First-principles data

When ordered Sc₂Te₀.₅S₀.₅ [Imma, no. 74] is calculated with PBEsol (remark: doubtful: the cell and its end members may not have kept one structure), the ΔH_mix relative to Sc₂S (P4/nmm) and Sc₂Te (P4/nmm) is 98.35 meV per atom. When ordered Sc₂Te₀.₇₅S₀.₂₅ [I4mm, no. 107] is calculated with PET-MAD-S 1.6 (machine-learned potential) (remark: doubtful: the cell and its end members may not have kept one structure), the ΔH_mix relative to Sc₂S (P4/nmm) and Sc₂Te (P4/nmm) is 38.89 meV per atom.